Simulation summary

| Formula | Case | Method | Remark | Minimum log10 ratio of the uptake rate on W(110) to that on SiO2 at 150 °C | Upper limit of log10 of the uptake rate on W(110) over that on SiO2 at 150 °C |
|---|---|---|---|---|---|
| bare W(110) surface relative to amorphous SiO2 with 4.1 OH nm⁻² | initial uptake of HfCl4 after the inhibitor acetic acid (100 Pa; a layer with a one-molecule gap in each cell wherever it stays), precursor pressure at the surface 10 Pa | transition-state theory on optB88-vdW//r2SCAN+rVV10 (no better than guessing on published processes) | r2SCAN+rVV10 missed its lab check on sticking probabilities; first steps on ideal surfaces, not a film's selectivity; one patch of a glass that a learned potential made; the limits are for a further step that takes 1 s or no time; the slab has a lower form; this approach missed its lab check on selectivity; uptake on SiO2 may be too low; uptake on W(110) may be too low | -25.3 | -15.5 |